Computed values

[r²SCAN] Hf2SiC (space group P63/mmc), dilute O solute: heat of solution of O on C's site = -3.99 eV, heat of solution of O on C's site at saturation = 1.62 eV, change of volume by one atom of O on C's site = -3.8 Å³
[r²SCAN] ordered Ta0.5Nb0.5C (space group I41/amd), dilute O solute: heat of solution of O on C's site = -3.13 eV, heat of solution of O on C's site at saturation = 0.74 eV, change of volume by one atom of O on C's site = 1.5 Å³
[r²SCAN] Hf2NbC3 (space group P-3m1), dilute O solute: heat of solution of O on C's site = -4.27 eV, heat of solution of O on C's site at saturation = 0.45 eV, change of volume by one atom of O on C's site = -1.0 Å³
[r²SCAN] Ta4WC4 (space group P4/nmm), dilute O solute: heat of solution of O on C's site = -3.15 eV, heat of solution of O on C's site at saturation = 0.77 eV, change of volume by one atom of O on C's site = 1.4 Å³
[r²SCAN] LuScC (space group C2/m), dilute O solute: heat of solution of O on C's site = -6.37 eV, heat of solution of O on C's site at saturation = 0.48 eV, change of volume by one atom of O on C's site = -8.4 Å³
[r²SCAN] Nb5MoC6 (space group Cmcm), dilute O solute: heat of solution of O on C's site = -2.59 eV, heat of solution of O on C's site at saturation = 0.95 eV, change of volume by one atom of O on C's site = 1.5 Å³